DFT results

Within DD-PBE0, K2MgH3F [Immm] (at 1.5 GPa) is found to have a theoretical band gap of 6.44 eV.